Simulation summary

We ran r2SCAN+rVV10 on the (100) surface of HfCoSi [I4/mmm] (3.7 Å film) and found that its work function φ is 4.57 eV.
When the (110) surface of Ti4Fe5Al [P4/mmm] (6.2 Å film) is calculated with PBEsol, the work function φ is 4.64 eV.
When the (100) surface of Ru2Rh3Pt4 [C2/m] (10.9 Å film) is calculated with optB88-vdW, the work function φ is 5.40 eV.
When the (110) surface plane of RuCo₄Ni₃ [Pmm2] (8.1 Å film) is calculated with r2SCAN (remark: doubtful), the work function φ is 4.95 eV.
We ran OFR2 on the (0001) surface of MgAg3Ga3 [R-3] (10.4 Å film) and found that its work function φ is 4.35 eV.
We ran PBEsol on the (110) surface plane of MnPdAl₂ [P4/mmm] (4.0 Å film) and found that its work function φ is 4.64 eV.
We ran PBEsol on the (110) surface plane of Mn₂CoSn [F4̄3m] (4.2 Å film) and found that its work function φ is 4.30 eV.
We ran HSE06 on the (010) surface plane of TaNbMnB₄ [Imm2] (6.4 Å film) (remark: doubtful) and found that its work function φ is 4.64 eV.
We ran r2SCAN+SOC on the (101) surface plane of Ca₅Zn₄Ga [P4/mmm] (7.1 Å film) and found that its work function φ is 3.12 eV.
We ran LDA on the (10-10) surface of Sr6ZnBi2 [P-62m] (22.9 Å film) and found that its work function φ is 1.51 eV.
When Bi substituting for Se (BiSe) in a sheet of tin diselenide (1 in 24) is calculated with r2SCAN+D3(BJ) (remark: doubtful), the work function φ is 5.77 eV.
We ran PBEsol on the (101̄1) surface plane of ZrTa₂Ir₂Ga₂ [R3̄m] (7.4 Å film) and found that its work function φ is 4.62 eV.
When a (0001) film of Ni2AgIn2 (about 10 Å thick (on the ordered crystal's own axes), with Pd for the outermost In) is calculated with LDA, the work function φ is 4.42 eV.
We ran PBEsol on the (001) surface of SrAgBi [P4/nmm] (7.5 Å film) and found that its work function φ is 2.50 eV.
When Ta substituting for Mo (TaMo) in a sheet of MgTeMoO₆ (1 in 4) is calculated with PBEsol (remark: doubtful: the cell isn't fully relaxed), the work function φ is 7.72 eV.
When the (010) surface plane of BaPtBi₃ [Pmn2₁] (19.6 Å film) is calculated with HSE06, the work function φ is 3.22 eV.